DFT results

## GaN (gallium nitride), Ga-site Cd complexed with Ga-site In, charge 0, spin 1/2, about Cs symmetry, nucleus: In with 4 N at 2.10 to 2.11 Å, part of the defect, 5.15 Å from the atom with the most spin
DD-PBE0 on HSE06 geometries results
remark: the isotropic part lacks core polarization
isotropic ¹¹⁵In hyperfine coupling a: -77.0 MHz
axial ¹¹⁵In hyperfine coupling b (A∥ = a + 2b): 5.94 MHz

## MgO (Fm-3m), Pd on Mg's site, charge -1, spin 1/2, about D4h symmetry, nucleus: Pd with 6 O at 2.24 to 2.38 Å, part of the defect and with the most spin
DD-PBE0 on HSE06 geometries results
remark: transition-metal guests' couplings missed their lab check; the orbital term is left out, and may be large
isotropic ¹⁰⁵Pd hyperfine coupling a: 136 MHz
axial ¹⁰⁵Pd hyperfine coupling b (A∥ = a + 2b): 46.1 MHz

## AlN (aluminum nitride), Al-site Ca complexed with Al-site Ge, charge +1, spin 1/2, about C1 symmetry
r2SCAN on HSE06 geometries results
net spin on all the Al atoms: -0.01 electrons
net spin on all the Ca atoms: 0.05 electrons
net spin on all the Ge atoms: 0.00 electrons
net spin on all the N atoms: 0.96 electrons

## reaction Ir(MeCp)(cod)* → Ir(MeCp)* + cod* on Ir(111) precovered with 1.2 (MeCp) per nm², 1.61 nm² cell, cod: 1,5-cyclooctadiene
harmonic transition-state theory on rev-vdW-DF2 results
remark: this method missed its lab check on clean surfaces' barriers; a lower path, on which other bonds change too, may exist; DFT didn't follow the whole path; may be too fast, as any rise to the separated fragments isn't counted
log10 of the forward rate constant in s⁻¹ (200 °C): -7.6
log10 of the forward rate constant in s⁻¹ (300 °C): -4.0
log10 of the forward rate constant in s⁻¹ (400 °C): -1.4
log10 of the reaction probability per collision from the gas (300 °C, if the layer doesn't block it): -11.7

## Si₂H₆ adsorbed on a bare InP(110) slab, coverage 0.68 per nm², intact
ωB97M-V//r2SCAN+rVV10 results
remark: the same calculation in r2SCAN+rVV10 missed its lab check
adsorption energy (negative if bound): -0.69 eV

## Si vacancy with added H near the interface of SiO2 on 4H-SiC(11-20), 2.3 Å into the 4H-SiC from interface 1
r2SCAN results
remark: one site in one model; the defect moves or rebonds away from this site; its rebonding leaves an atom further out short of a bond; the passivant doesn't stay bonded at the defect; its depth differs with its charge; not checked against measurements
binding energy (positive if bound) relative to interstitial H 6.8 Å into the 4H-SiC (Fermi level at the VBM of 4H-SiC): 1.80 eV
binding energy (positive if bound) relative to interstitial H 6.8 Å into the 4H-SiC (Fermi level at mid-gap of 4H-SiC): 3.70 eV

## monoclinic hafnia, Hf-site Sc complexed with the Cu interstitial, charge +1, spin 1/2, about C1 symmetry, nucleus: O with 1 Cu at 1.90 Å, 2 Hf at 2.10 to 2.17 Å and 1 Sc at 2.22 Å, 1.9 Å from the atom with the most spin
PBEsol on HSE06 geometries results
isotropic ¹⁷O hyperfine coupling a: -26.8 MHz
axial ¹⁷O hyperfine coupling b (A∥ = a + 2b): -19.0 MHz
quadrupole coupling eQVzz/h of ¹⁷O: -3.87 MHz
net spin on the atom (in its Voronoi cell): 0.115 electrons

## alpha-quartz silica, Ir interstitial, charge +2, spin 1/2, about C1 symmetry, nucleus: O with 2 Si at 1.62 to 1.64 Å, 2.78 Å from the atom with the most spin
r2SCAN on HSE06 geometries results
quadrupole coupling eQVzz/h of ¹⁷O: -5.11 MHz
net spin on the atom (in its Voronoi cell): 0.034 electrons

## amorphous ternary oxide containing indium and gallium in a mole ratio of 2 to 1, In atom (with a share of the trapped electrons; neighbours O at 2.11, 2.12 and 2.15 Å; nearest metal In at 2.75 Å; 1.8 Å from the defect) at an O vacancy (charge 0; the missing O was bonded to 4 In; nearest metals In at 1.8 Å, In at 2.1 Å, In at 2.3 Å, In at 2.7 Å and Ga at 3.7 Å)
r2SCAN results
remark: not checked against measurements; a learned potential made the glass; with the core hole its sign may differ
initial-state In 1s binding-energy shift (relative to its element's mean in the defect-free film): 0.62 eV
initial-state In 1s binding-energy shift (relative to the same atom without the defect): -0.17 eV

## S-doped Σ11(113)[11̄0] symmetric tilt grain boundary in bcc Mo, interstitial, 1.01 solute atoms per nm²
r2SCAN + Landauer transport results
remark: this method missed its lab check on pure metals' clean boundaries; may not be converged
specific resistance added to the clean boundary's: -0.010 fΩ m²
specific resistance: 0.848 fΩ m²
mean electron reflection probability: 50.9 %
Landauer conductance per area: 0.5996 ×10¹⁵ S/m²

## TiO₂ (titanium dioxide) (P4₂/mnm, no. 136), rutile-type structure, in tension along [001], other stresses relaxed
PBEsol results
remark: not checked against measurements; in r2SCAN an instability sets in before the peak
engineering tensile strain at the peak stress: 37.5 %

## amorphous ternary oxide containing gallium and zinc in a mole ratio of 5 to 1, O atom (bonded to 3 Ga and 1 Zn; to 2 Ga and 1 Zn without the defect; 2.65 Å from the defect) at an O vacancy (charge 0; the missing O was bonded to 3 Ga; nearest metals Ga at 1.3 Å, Ga at 1.4 Å, Ga at 3.0 Å, Ga at 3.2 Å and Ga at 3.5 Å)
LAK on r2SCAN geometries results
remark: such values missed their lab check; a learned potential made the glass; includes a lasting rearrangement of the glass
quadrupole coupling C_Q of ¹⁷O: 1.89 MHz

## (100) surface of TiN, initially bare, with 2.8 fluorine atoms added per square nanometer, recoil ejection of TiF from the surface, kick along the outward normal to the group TiF as a whole, which has 5 Ti-N bonds to the surface and whose Ti lies 1.82 Å below the highest atom, 0.71 nm² cell at 0 K
PBEsol on r2SCAN geometries results
remark: not checked against measurements
frozen-atom removal energy (to take neutral TiF far away with every atom frozen): 9.22 eV

## Ti diffusing along the (101̄2)[12̄10] STGB of hcp Ru
r2SCAN results
remark: this method missed its lab check; may depend on the cell's width
activation energy in the easiest direction minus the bulk's: -1.40 eV
activation energy in the easiest direction minus the bulk's, plus the segregation energy: -1.78 eV

## the aqueous cleavage of the Si-N bond of SiF3-NHSi(OH)3 (a cluster model of silicon nitride) by water (helped by H3PO4), 3 further explicit waters, etchant at 1 mol/L, associative path
PBE0-D3(BJ)/SMD//B3LYP-D4 results
remark: this method missed its lab check; ωB97M-V's Si-N barriers are far below those from measured etch rates
Gibbs energy barrier at 25 °C (largest rise from the reactants or any minimum reached first): 56.2 kJ/mol
log10 of the Eyring rate per bond in s⁻¹ (25 °C, 1 mol/L of etchant): 2.9

## a shorted capacitor of polar (Pca21) Hf0.5Zr0.5O2 (001) between NbN(110) electrodes, 8 cation planes thick, ordered alloy, rock-salt NbN strained to fit the film, abrupt single-domain model, polarization counted from cubic fluorite
PBEsol on r2SCAN+rVV10 geometries results
remark: not checked against measurements
out-of-plane electric field in the film (negative if it opposes the polarization): -8.0 MV/cm

## the reaction Co(tmeda)Cl2* → CoCl2* + tmeda* on Co/Si-terminated CoSi(100) precovered with 10.2 H per nm², 1.56 nm² cell, tmeda: tetramethylethylenediamine
rev-vdW-DF2 results
remark: this method missed its lab check on clean surfaces' barriers; the barrier may be too high, as the path starts above the reactants' lowest state; only an estimate, as no saddle converged
activation barrier from the adsorbed reactant: 0.83 eV
energy of the transition state relative to the gas-phase reactant: -0.66 eV

## gaseous Mo(PhMe)2
ωB97X-D3(BJ) results
dipole moment: 0.47 D

## AlSb (F-43m) with a substitutional germanium concentration of 1.1×10²¹ cm⁻³ (6.25% of the antimony sublattice), periodic array of neutral dopants, at the undoped r2SCAN+rVV10 lattice, no spin-orbit coupling
r2SCAN results
remark: not checked against measurements
shift of the valence band edge on doping (aligned at the host's cores): 0.130 eV
spectral weight kept by the valence band edge: 99 %
share of the valence band edge on Ge: 6.1 %
shift of the conduction band edge on doping (aligned at the host's cores): 0.085 eV
spectral weight kept by the conduction band edge: 100 %
share of the conduction band edge on Ge: 1.5 %

## the aqueous cleavage of the Ga-O bond of Ga(OH)F(H2O)-OGa(OH)2(H2O) (a cluster model of Ga2O3) by HCl, 3 further explicit waters, etchant at 1 mol/L, its parts already together, a path on which the metal first binds the new group
LC-ωPBE-D3(BJ)/SMD//B3LYP-D4 results
remark: this method missed its lab check; the metal has fewer neighbors than in many solids, so may react far more easily than its film; the metal may hold too few waters; ωB97M-V's barriers on metals are below measured ones; forms with a further bridge, which can be much lower, were left out
log10 of the Eyring rate per bond in s⁻¹ (25 °C, 1 mol/L of preassociated etchant): 4.5

## amorphous In-Ga-Zn oxide (In:Ga:Zn = 10:1:1), O atom (bonded to 3 In and 1 Zn at 1.90 to 2.37 Å), defect-free, quenched sample 6
HSE06 on r2SCAN geometries results
remark: such values missed their lab check; a learned potential made the glass
quadrupole coupling C_Q of ¹⁷O: -2.11 MHz

## interstitial H near the interface of HfO2 on GaN(0001), 1.1 Å into the amorphous HfO2 from interface 1, the Ga face, (0001), of GaN against HfO2, bonded to 1 O at charge +1, bonded to 1 Ga + 1 Hf at charge -1
HISS results
remark: one site in one model; one charge is only metastable; the H stays a proton, with its electrons on the stack's own atoms; the same calculation in HSE06 missed its lab check
transition level above valence band of GaN (+1/0): 5.91 eV

## ZrSiO₄ (zirconium silicate) (I4₁/amd, no. 141), Si-site P, charge -2, spin 1/2, about C1 symmetry, nucleus: O with 1 P at 1.83 Å and 2 Zr at 2.04 to 2.09 Å, 1.83 Å from the atom with the most spin
PBEsol on HSE06 geometries results
remark: this charge is never the stable one; the sign means little, as η is near 1
quadrupole coupling eQVzz/h of ¹⁷O: -2.82 MHz

## Si (Fd-3m), Zn on Si's site at the Frank partial of interstitial type, Burgers vector 1/3⟨111⟩, line along ⟨110⟩, fault plane (111), core structure: 5/7 ring, with every atom fourfold, one defect per 15.4 Å of line
r2SCAN results
remark: this method missed its lab check
binding energy to the dislocation (positive if they attract, Fermi level 0.16 eV above the valence band): 2.09 eV
binding energy to the dislocation (positive if they attract, Fermi level 0.42 eV above the valence band): 1.83 eV

## unfunctionalized NiAl(110), ordered monolayer of the alcohol C18H38O (R-OH → RO* + ½ H2, R = octadecyl), 4.33 molecules per nm², 1 per cell
rev-vdW-DF2 results
remark: this kind of calculation missed its lab check; such tilts were far too large
tilt of the tails from the surface normal: 41 degrees

## bare (111)-oriented gold surface, ordered monolayer of the thiol C11H22S (R-SH → RS* + ½ H2, R = undec-10-enyl), 4.58 molecules per nm², 1 per cell
optB88-vdW on rev-vdW-DF2 geometries results
remark: not checked against measurements; without the metal adatoms that real thiolates bind; without the herringbone reconstruction
reaction energy per molecule (from the uncoated surface and the gas, negative if favourable): -1.72 eV

## a Si dangling bond (backed by three O) near the interface of SiO2 on Si0.75Ge0.25(110) strained to Si, 4.3 Å into the amorphous SiO2 from interface 2, total charge 0, reaction: Si• + HCl → Si-Cl + H
HSE06 results
remark: one path at one site in one model; an end point may not be fully relaxed; not checked against measurements
reaction energy (final less initial state): -0.87 eV

## Mo₃Si (trimolybdenum silicide) (Pm3̄n, no. 223), He interstitial, most stable site, He taken from He gas
r2SCAN+rVV10 on rescaled r2SCAN geometries results
remark: not checked against measurements
solution energy (without zero-point energy): 5.62 eV
solution energy (with zero-point energy from r2SCAN): 5.72 eV

## CoSi2 (Fm-3m), Ar trapped at a vacancy of Co, Ar next to 8 Si
RPBE on rescaled r2SCAN geometries results
remark: not checked against measurements
binding energy of interstitial Ar to the vacancy (positive if they attract, without zero-point energy): 1.49 eV
binding energy of interstitial Ar to the vacancy (positive if they attract, with zero-point energy from r2SCAN): 1.48 eV

## fluorinated rutile SnO2(110), with 9.3 F per nm², ligand transfer F* + AlCl2(CH3) → Cl* + AlFCl(CH3), which hands Cl to a top Sn atom (originally bonded to 5 O and 1 F), 1.29 nm² cell
r2SCAN+rVV10 results
remark: sensitive to the slab's thickness
Cl-Sn distance at the transition state (a bond that the reaction forms): 2.41 Å
Al-F distance at the transition state (a bond that the reaction forms): 2.22 Å
Al-Cl distance at the transition state (a bond that the reaction breaks): 2.50 Å
F-Sn distance at the transition state (a bond that the reaction breaks): 1.97 Å
lower bound on the transition state's imaginary frequency: 58 cm-1

## amorphous ternary oxide containing gallium and zinc in a mole ratio of 1 to 5, Zn atom (bonded to 4 O at 1.94 to 2.01 Å) (the higher in coupling of 2 such), defect-free, quenched sample 5
r2SCAN results
remark: such values missed their lab check; a learned potential made the glass
quadrupole coupling C_Q of ⁶⁷Zn: 16.4 MHz
field-gradient asymmetry η: 0.73

## ordered In₀.₅Al₀.₅P (P4̄m2, no. 115), Al-site Cr
r2SCAN results
distance from the Cr atom to its nearest neighbour, P (charge +1): 2.32 Å
displacement of the Cr atom from the lattice site (charge +1): 0.01 Å
distance from the Cr atom to its nearest neighbour, P (charge 0): 2.37 Å
displacement of the Cr atom from the lattice site (charge 0): 0.13 Å
distance from the Cr atom to its nearest neighbour, P (charge -1): 2.42 Å
displacement of the Cr atom from the lattice site (charge -1): 0.02 Å